Ti diffusion along the coincidence interface of Mo(001) with TiN(001), commensurate 8:9 interface supercell, rotated 45°, TiN strained -0.7%/-0.7% | DFT (r2SCAN) (remark: this method missed its lab check; an idealized interface) | vacancy-mediated migration barrier of substitutional Ti on Mo sites along [010], as an Ti–vacancy pair 1.80 eV | vacancy-mediated migration barrier of substitutional Ti on Mo sites along [1̄00], as an Ti–vacancy pair 1.80 eV | Em^[010] (Ti interstitial/interstitialcy) 2.22 eV | Em^[1̄00] (Ti interstitial/interstitialcy) 2.22 eV
OH-terminated amorphous InGaZnO₄ (6.9 OH nm⁻²), reaction O-H* + InCp → O-In* + CpH (first ligand exchange), 1.16 nm² surface cell | RPBE//r²SCAN+rVV10 (remark: not checked against measurements; one patch of a glass that a learned potential made) | energy of the separated products relative to the separated reactants -0.22 eV | energy of reaction with all products still adsorbed, relative to the isolated reactants 0.11 eV | energy required to desorb the gaseous product -0.33 eV
(0001) face of beta-Si₃N₄ bearing 6.0 NH₂ and 6.0 NH species per square nanometre, O atom (in a molecule with no bond to the surface; bonded to C and Si; one of 4 alike) of intact adsorbed Si(OEt)4, coverage = 0.67/nm2 | PBEsol ΔSCF on r²SCAN+rVV10 geometries (remark: not checked against measurements) | O 1s core-level shift (CLS) referenced to O bonded to C and Si in gas-phase tetraethoxysilane -0.55 eV
hydroxylated m-HfO₂(1̄11) with 2.3 terminal and 2.3 bridging OH groups per nm², band of the Mo-O stretch of O bonded to three Hf and Mo (mixed with the symmetric Mo-F stretch of F bonded to Hf and Mo; one mode per cell) at the reacting site after the step O-H* + MoF6 → O-MoF5* + HF, 1.3 nm² supercell | r²SCAN+rVV10 (remark: such values missed their lab check in r2SCAN+rVV10; other bonds also changed, which the equation doesn't show; the product may have lower forms) | harmonic vibrational wavenumber ν̃ 556 cm⁻¹ | harmonic frequency ω of the deuterated analog (D for H) 555 cm⁻¹
bilayer of H-WSeTe (Te-W-Se from the bottom) on H-WSeTe (Se-W-Te from the bottom) in AbA CbC stacking, stacking notation starts at the bottom, capitals mark anions | rev-vdW-DF2 (remark: not checked against measurements) | frequency of the shearing vibration between rigid layers 5.8 cm⁻¹ | wavenumber of the rigid-layer breathing mode 21.0 cm⁻¹
HfS2 (P-3m1) with Re on 4.17% of the Hf sites (6.2×10²⁰ cm⁻³), bulk layered crystal, periodic array of neutral dopants, at the undoped r2SCAN+rVV10 lattice, no spin-orbit coupling | r²SCAN on r²SCAN+rVV10 geometries (remark: not checked against measurements) | doping-induced energy shift of the lowest sublevel of the split minority-spin conduction band minimum -0.157 eV | weight of the conduction band minimum (CBM) state in its lowest split level, minority spin 64 % | doping-induced conduction-band-edge shift ΔEc for the second-lowest split component (minority spin) 0.091 eV | host CBM character of the second-lowest CBM-derived minority-spin level 27 %
non-crystalline Si₂N₂O with 1.7 NH₂, 3.4 OH and 3.4 NH terminations per nm², Hf atom (bonded to 4 O, and to O of the surface) of intact adsorbed Hf(OMe)4, coverage = 0.85/nm2 | r²SCAN on r²SCAN+rVV10 geometries (remark: one small patch, and a learned potential made the glass; the surface is metastable, as it has a lower form) | ground-state Bader charge of Hf 2.60 e | Bader charge of Hf with the core hole (hole charge included) 2.74 e | increase in the adsorbate's Bader electron population with the core hole (an overestimate of the charge transfer) 0.15
dissociation of adsorbed SiH₂Cl₂ into SiH₂Cl* and Cl* on Si-terminated Mo₃Si(110) bearing 3.0 CO per nm², 1.35 nm² surface supercell | optB88-vdW//rev-vdW-DF2 (remark: the same calculation in rev-vdW-DF2 missed its lab check on clean surfaces' barriers) | ETS − E(separately adsorbed products) 0.44 eV | transition-state energy relative to the gas-phase reactant -1.00 eV | transition-state destabilisation relative to the clean surface, both energies referenced to the gas (positive = less stable) 0.11 eV
hydroxylated α-cristobalite SiO₂(101) (single silanols, 4.9 OH/nm²), reaction O-ZnMe* + NH3 → O-Zn(NH2)* + CH4 (co-reactant's ligand exchange; following O-H* + ZnMe2 → O-ZnMe* + CH4; the grafted Zn is bonded to one O of the surface), 1.63 nm² surface cell | r²SCAN+rVV10 (remark: this method missed its lab check on barriers) | barrier height ΔE‡ referenced to the adsorbed reactant state 1.00 eV | saddle-point energy relative to the reactant asymptote 0.03 eV | reverse energy barrier starting from an intermediate 1.38 eV | overall kinetic barrier (largest E_later − E_earlier over all pairs of states, counting desorption) 1.04 eV
SiF₃-NHSiH₃ + H₃O⁺ acid hydrolysis reaction in water (Si–N cleavage, silicon nitride cluster model), plus 6 explicit H2O, etchant conc. 1 M, proceeding associatively | r²SCAN-D4/SMD//B3LYP-D4 (remark: this method missed its lab check) | G(INT3, adduct) − G(separated reactants) at 25 °C -13.4 kJ mol⁻¹ | Gibbs free energy of the product complex relative to the separated reactants at 25 °C -38.3 kJ mol⁻¹
clean TiN(100), C atom (bonded to 2 H and 2 C; one of 2 alike) of intact adsorbed BuNH2, coverage = 0.86/nm2 | RPBE ΔSCF on r²SCAN+rVV10 geometries (remark: not checked against measurements; the hole is probably overscreened in this small cell) | core-level C 1s binding-energy shift (relative to C bonded to 2 H and 2 C in gaseous BuNH2, a mean over 2 such atoms, after adding the adsorbate-free surface's work function) -1.39 eV
gas-phase reaction e + BCl₂(NiPr₂) → BCl(NiPr₂) + Cl⁺ + 2e | ωB97M-V//ωB97X-D3(BJ) (remark: not checked against measurements) | reaction threshold energy from thermochemistry at 0 K 18.14 eV
W(NtBu)2(NMe2)2 adsorbed on Si(100)-(2×1), with one F on each dimer atom, coverage 0.42 × 10¹⁴ cm⁻², molecular state | r²SCAN+rVV10 (remark: not checked against measurements; at best metastable, as a reacted form is lower in r2SCAN+rVV10) | adsorption energy, negative when adsorption is favourable -1.00 eV
α-Al₂O₃ in R3̄c, #167, technetium-for-aluminum substitution, charge +3, spin 1/2, about C1 symmetry, nucleus: O with 3 Al at 1.92 to 2.10 Å and 1 Tc at 1.97 Å, 1.97 Å from the atom with the most spin | r²SCAN on HSE06 geometries (remark: in a test radical the isotropic part was over 25% off the all-electron value) | a_iso(¹⁷O) -8.49 MHz | ¹⁷O dipolar hyperfine coupling T (A∥ = a_iso + 2T) -8.45 MHz
HfZrO₄ (hafnium zirconium oxide) in Pc, #7, fluorine-for-oxygen substitution paired with a lanthanum-for-hafnium substitution, polar orthorhombic phase, Hf and Zr in alternate (001) planes, charge -1, spin 1/2, on the O site with 1 Hf and 2 Zr at a mean 2.11 Å, about C1 symmetry, nucleus: Hf with 7 O at 2.05 to 2.23 Å, 3.38 Å from the atom with the most spin | hybrid DFT (HSE06) (remark: hardly checked against measurements for such a metal; the isotropic part lacks core polarization) | ¹⁷⁷Hf HFC principal value Aii (lowest in magnitude) 26.9 MHz | ¹⁷⁷Hf principal hyperfine coupling constant (middle by magnitude) 29.0 MHz | ¹⁷⁷Hf principal hyperfine coupling constant (largest in magnitude) 29.9 MHz
slab model of the orthorhombic Pca21 ZrO₂ (101) surface (free-standing, 8 cation layers), polar axis ∥ c, biaxial strain ε = +1.5%, uncapped | HSE06 on r²SCAN+rVV10 geometries (remark: not checked against measurements; it may have no barrier to the lower form; only metastable; the k-mesh can miss a band edge) | Eea relative to the bulk conduction-band edge (positively polarised face) 1.20 eV
second intermediate in the aqueous oxidation of the Si-Ge bond of SiH2(OH)-GeH3 (a cluster model of SiGe) by peracetic acid with HF, 3 further explicit waters, etchant at 1 mol/L, its parts already together, multistep oxidation; at this point: adduct | B3LYP-D4/C-PCM | silicon–germanium separation along the bond to the leaving group 2.482 angstrom | Si-F bond length (entering group) 1.727 angstrom | entering group–reaction centre–leaving group bond angle 96 degrees
cyclo[C(CH₂CH₃)(SiI)CHCHCHCH]* decomposition to adsorbed ethylcyclopentadienyl and SiI* over Co/Si-terminated CoSi₂(110) | RPBE//rev-vdW-DF2 (remark: not checked against measurements) | reaction energy with each species adsorbed separately -0.63 eV
GaN (gallium nitride), cobalt-for-gallium substitution, charge +1, spin 5/2, about C3v symmetry, nucleus: Co with 4 N at 1.90 to 1.91 Å, part of the defect and with the most spin | hybrid DFT (HSE06) (remark: transition-metal guests' couplings missed their lab check; the orbital term is left out, and may be large) | smallest-magnitude principal value of the ⁵⁹Co hyperfine tensor -140 MHz | ⁵⁹Co HFC principal value Aii of intermediate magnitude -142 MHz | principal value of A(⁵⁹Co) with the largest absolute value -142 MHz | core contribution to the ⁵⁹Co Fermi-contact hyperfine constant -155 MHz
HfC in Fm-3m, F migration by the interstitial mechanism, at rest F takes a site of C and pushes that atom out, under 1 bar of F2, as if the solution stayed dilute and no compound formed | RPBE + harmonic transition-state theory on rescaled r²SCAN geometries and vibrations (remark: not checked against measurements; reaching this path from the most stable site may cost more) | common logarithm of the permeability coefficient in atoms per metre per second at 100 °C -27.9 | common logarithm of the permeability coefficient in atoms per metre per second at 400 °C -7.3 | common logarithm of the permeability coefficient in atoms per metre per second at 800 °C 2.2
CH₂CH₂OH* on hfac-precovered Rh(111) (1.3 hfac/nm²), 1.57 nm² cell, hfac: hexafluoroacetylacetonate | RPBE//rev-vdW-DF2 (remark: the same calculation in rev-vdW-DF2 missed its lab check on clean surfaces; the clean surface's cell may differ in width) | change in adsorption energy relative to the clean surface (positive = weaker binding) -0.22 eV
amorphous In-Ga-Zn oxide (In:Ga:Zn = 2:1:3), Ga atom (bonded to 4 O; 3.38 Å from the defect) at an O vacancy (charge 0; the missing O was bonded to 1 In, 1 Ga and 1 Zn; nearest metals Ga at 1.7 Å, Zn at 1.7 Å, In at 2.2 Å, In at 3.0 Å and Zn at 3.3 Å) | HSE06 on r²SCAN geometries (remark: such values missed their lab check; a learned potential made the glass) | gallium-71 quadrupolar coupling C_Q 19.5 MHz
amorphous Ga-Zn-O with Ga:Zn = 1:2, Ga atom (bonded to 4 O at 1.82 to 1.94 Å), quenched structure 4, no defects | DFT (r2SCAN) (remark: such values missed their lab check; a learned potential made the glass) | gallium-71 quadrupolar coupling C_Q 24.6 MHz | quadrupole asymmetry parameter η 0.37
amorphous form of Ga₂O₃, Ga atom (bonded to 5 O; 2.37 Å from the defect) at interstitial H (charge -1; as a hydroxyl; nearest metals Ga at 2.4 Å, Ga at 2.5 Å, Ga at 2.7 Å, Ga at 3.3 Å and Ga at 3.3 Å) | DFT (r2SCAN) (remark: such values missed their lab check; a learned potential made the glass; metals trap two of the electrons; includes a lasting rearrangement of the glass) | gallium-71 quadrupolar coupling C_Q 28.5 MHz | quadrupole asymmetry parameter η 0.82